Formula, Space group, Case, Theory, Remark, Result
Au₂In₂SnBi, No. 160, "(112̄0) surface plane, d_slab = 9.3 Å", r2SCAN, -, DOS within ~0.2 eV of EF 0.478 states/eV per atom
LaCu₂Zn₄, No. 139, "(1 0 1) surface plane, d_slab = 4.0 Å", r²SCAN+D3(BJ)+SOC, -, DOS within ~0.2 eV of EF 0.686 states/eV per atom
ZrWCoSi₂, No. 119, -, BEEF-vdW, -, DOS within ~0.2 eV of EF 0.857 states/eV per atom; electron spin polarization in an energy window around EF -29.87 %; max. atomic spin moment ms 0.925 μ_B
BaSrCu₂Si₂, No. 164, "(112̄0) surface plane, d_slab = 8.2 Å", LDA, -, DOS within ~0.2 eV of EF 0.828 states/eV per atom
MgRuNiAl, No. 216, "(1 1 0) surface plane, d_slab = 12.6 Å", HSE06, doubtful, DOS within ~0.2 eV of EF 0.373 states/eV per atom
NiSnSb, No. 166, "(0001) surface plane, d_slab = 14.1 Å", r2SCAN, -, DOS within ~0.2 eV of EF 0.540 states/eV per atom
Y4BiTe3, I4/mmm, "(100) surface, 12.2 Å film", PBEsol, -, DOS within ~0.2 eV of EF 0.504 states/eV per atom
Y2AuAg3, P4mm, "(110) surface, 10.4 Å film", r2SCAN, doubtful, DOS within ~0.2 eV of EF 0.588 states/eV per atom
RuRh₄, No. 87, "(0 0 1) surface plane, d_slab = 3.8 Å", PBEsol, -, DOS within ~0.2 eV of EF 2.094 states/eV per atom
Y4Ir2Pd, R-3m, "(10-11) surface, 12.3 Å film", optB88-vdW, -, DOS within ~0.2 eV of EF 0.708 states/eV per atom
La₆GaSb₂, No. 189, -, r2SCAN, -, DOS within ~0.2 eV of EF 1.171 states/eV per atom
PuIr₂Si₂, No. 129, -, PBEsol, not the ground state, DOS within ~0.2 eV of EF 2.128 states/eV per atom; electron spin polarization in an energy window around EF 76.89 %; max. atomic spin moment ms 4.764 μ_B